Simulation summary

formula, space group, system, method, remark, result
interstitial Ru in amorphous GeO2, -, "in charge state +2, E_F = (E_VBM + E_CBM)/2, averaged over the most favourable site per cell", HSE06 on r2SCAN geometries, not checked against measurements; a learned potential made the glass, insertion energy relative to an isolated Ru atom -3.72 eV
the gas-phase dissociative ionization e⁻ + Co(CO)2(NO)(thf) → Co(CO)2(thf) + NO⁺ + 2 e⁻, -, thf: tetrahydrofuran, B2GP-PLYP-D3(BJ)//ωB97X-D3(BJ), not checked against measurements; spin-contaminated, thermochemical threshold at 0 K 11.38 eV
Al7BN8, Cm, "Ni on B's site, an ordered alloy, in the growth that favours it most, with chemical potentials relative to the elements of 0 eV for Ni and -1.72 eV for B", r2SCAN with HSE06 band edges, a lower state may be missing; the host itself is unstable; the chemical potentials are unsure; not converged with the cell's size; the defect may not keep this charge in a larger cell; an unsure finite-size correction; not checked against measurements, formation energy at the VBM for charge state +3 0.32 eV
rock-salt GaN co-doped with 4.17 at.% Sr and 4.17 at.% Sn (cation basis), -, "fully relaxed, single Ga44Sr2Sn2N48 SQS", r2SCAN+rVV10, this method missed its lab check, "energy difference from the wurtzite phase, E − E_wurtzite 804.2 meV per formula unit"
"HfO2(-111) (monoclinic, hydroxylated, 2.3 terminal OH nm⁻² + 2.3 bridging OH nm⁻²)", -, "surface Hf atom (bonded to 6 O and H; 1.7 Å below the adsorbate-free surface's top heavy atom) beside intact adsorbed Hf(NEt2)4, at a coverage of 0.57/nm²", PBEsol ΔSCF on r2SCAN+rVV10 geometries, "its lab check passed, but had no case like this; its calibration, in a metal, may not carry over; at best metastable, as a reacted form is lower; less sure, as electrons probably drifted into a level that the hole pulls down; less sure for a transition metal in a compound", "Hf 4f7/2 core-level binding energy (CLBE, from the surface's pre-adsorption vacuum level, aligned to one measured peak) 20.99 eV"
Al(CH3)3F* → Al(CH3)2F* + CH3* on Al/Ru-terminated RuAl(110), -, -, harmonic transition-state theory on rev-vdW-DF2, this method missed its lab check on barriers; a bond is so stretched that an adsorbate may be little more than its pieces, "log10(k_1/s⁻¹), forward step, T = 200 °C 12.3; log10(k_1/s⁻¹), forward step, T = 300 °C 12.4; log10(k_1/s⁻¹), forward step, T = 400 °C 12.6"
CHCC* dissociation into CHC* and C* on the Al-terminated NiAl(100) surface, -, -, RPBE//rev-vdW-DF2, not checked against measurements, "reaction energy relative to isolated adsorbed species, without coadsorbate interactions 0.04 eV"
amorphous SiO2 on an amorphous InGaZnO4 substrate (structural model 2), -, O atom (bonded to 1 C at 1.24 Å and 1 Zn at 1.97 Å with an angle of 144°; bonded to the added C; 4.6 Å into the amorphous InGaZnO4 from the interface) at C on O's site with added F (charge +5; 4.4 Å into the amorphous InGaZnO4 from the interface) in a stack, HSE06 ΔSCF, atoms' shifts narrowly missed their lab check; one small model of the interface; includes a wider rearrangement of the stack; an unsure alignment; atoms move off their sites, O 1s core-level shift (CLS) referenced to the same atom in the defect-free cell 2.27 eV